Calculations on Hg substituting for Ga ($\mathrm{Hg_{Ga}}$) in Ga$_{3}$AlRh$_{4}$Li$_{8}$ (No. 215) (1 out of 6) with HSE06 yield a density of states within about 0.4 eV of the Fermi level of 0.258 states/eV per atom.
Calculations on InIr$_{2}$O$_{6}$ (No. 162) with LDA yield a density of states within about 0.4 eV of the Fermi level of 0.754 states/eV per atom and a largest spin moment on one atom of 0.000 μB.
Calculations on a neutral Ta antisite on the Sb site ($\mathrm{Ta_{Sb}}$) in Pd$_{9}$TaSb$_{2}$ (No. 123) (24-atom host supercell) with HSE06 yield a density of states within about 0.4 eV of the Fermi level of 0.395 states/eV per atom.
With r2SCAN+rVV10, we obtain for Ta$_{3}$B$_{4}$ (No. 71) a density of states within about 0.4 eV of the Fermi level of 0.260 states/eV per atom.